Computed values

GeSi5 [Imm2], (100) face, 7.8 Å thick hydrogen-passivated film / PBE / surface energy relative to the bulk and H2 molecules 0.137 J/m²
wurtzite SiGe, (10-10) face, 6.8 Å thick hydrogen-passivated film / optB88-vdW (remark: doubtful: it includes the strain energy of another functional's geometry) / surface energy relative to the bulk and H2 molecules 0.338 J/m²
diamond (carbon), (110) face, 3.8 Å thick hydrogen-passivated film / PBE / surface energy relative to the bulk and H2 molecules -0.802 J/m²
SnSi3 [Pmma], (100) face, 8.0 Å thick hydrogen-passivated film / PBE / surface energy relative to the bulk and H2 molecules 0.104 J/m²
diamond cubic Si [Fd-3m], (111) surface, 9.4 Å film, hydrogen-capped / LDA / surface energy relative to the bulk and H2 molecules 0.010 J/m²
Ge [Ia-3], (110) surface, 9.8 Å film, hydrogen-capped / r2SCAN (remark: doubtful: it includes the strain energy of another functional's geometry) / surface energy relative to the bulk and H2 molecules 0.371 J/m²
GeSi2 [P3m1], (11-20) face, 5.9 Å thick hydrogen-passivated film / LDA (remark: doubtful: it includes the strain energy of another functional's geometry) / surface energy relative to the bulk and H2 molecules 0.145 J/m²
Si2GeSn [P3m1], (11-20) face, 6.1 Å thick hydrogen-passivated film / PBEsol / surface energy relative to the bulk and H2 molecules 0.231 J/m²
SnGe [R-3m], (11-20) face, 8.6 Å thick hydrogen-passivated film / r2SCAN (remark: doubtful: it includes the strain energy of another functional's geometry) / surface energy relative to the bulk and H2 molecules 0.254 J/m²
SnSi2 [P3m1], (11-20) face, 8.2 Å thick hydrogen-passivated film / PBE (remark: doubtful: it includes the strain energy of another functional's geometry) / surface energy relative to the bulk and H2 molecules 0.047 J/m²
4H-silicon carbide, (10-10) face, 8.1 Å thick hydrogen-passivated film / PBE / surface energy relative to the bulk and H2 molecules -0.092 J/m²
Si3Ge2Sn [Imm2], (010) face, 4.0 Å thick hydrogen-passivated film / PW91 (remark: doubtful: it includes the strain energy of another functional's geometry) / surface energy relative to the bulk and H2 molecules 0.217 J/m²
GeSi3 [Imm2], (010) face, 6.4 Å thick hydrogen-passivated film / rev-vdW-DF2 / surface energy relative to the bulk and H2 molecules 0.335 J/m²
SnSi2Ge3 [P3m1], (11-20) surface, 8.2 Å film, hydrogen-capped / PBE / surface energy relative to the bulk and H2 molecules 0.206 J/m²
SnGe3 [Pmn21], (100) face, 8.4 Å thick hydrogen-passivated film / PBE / surface energy relative to the bulk and H2 molecules 0.360 J/m²
Ge3Si [P3m1], (11-20) surface, 8.0 Å film, hydrogen-capped / MACE-MPA-0 (machine-learned potential) / surface energy relative to the bulk and H2 molecules 0.245 J/m²
Sn2GeSi [R3m], (11-20) surface, 8.7 Å film, hydrogen-capped / PET-OMAD-S (machine-learned potential) / surface energy relative to the bulk and H2 molecules 0.358 J/m²
Ge6Si [C2/m], (100) face, 16.3 Å thick hydrogen-passivated film / LDA (remark: doubtful: it includes the strain energy of another functional's geometry) / surface energy relative to the bulk and H2 molecules 0.172 J/m²
Si3GeSn2 [Imm2], (100) face, 4.1 Å thick hydrogen-passivated film / MACE-MPA-0 (machine-learned potential) / surface energy relative to the bulk and H2 molecules 0.167 J/m²
α-tin [Fd-3m], (110) face, 9.4 Å thick hydrogen-passivated film / WC / surface energy relative to the bulk and H2 molecules 0.393 J/m²
SnGe4Si [P3m1], (11-20) face, 6.1 Å thick hydrogen-passivated film / PBEsol / surface energy relative to the bulk and H2 molecules 0.294 J/m²
SnGeSi4 [Cm], (010) face, 6.0 Å thick hydrogen-passivated film / PBEsol / surface energy relative to the bulk and H2 molecules 0.229 J/m²
SnSi5 [I-4m2], (100) surface, 7.9 Å film, hydrogen-capped / PBEsol / surface energy relative to the bulk and H2 molecules 0.187 J/m²
Sn3Ge [P3m1], (11-20) face, 6.8 Å thick hydrogen-passivated film / PET-OMat-S (machine-learned potential) / surface energy relative to the bulk and H2 molecules 0.347 J/m²
Ge5Si [Imm2], (100) surface, 8.0 Å film, hydrogen-capped / PET-OMAD-S (machine-learned potential) / surface energy relative to the bulk and H2 molecules 0.293 J/m²
SiSn [P63mc], (11-20) face, 8.5 Å thick hydrogen-passivated film / LDA (remark: doubtful: it includes the strain energy of another functional's geometry) / surface energy relative to the bulk and H2 molecules 0.261 J/m²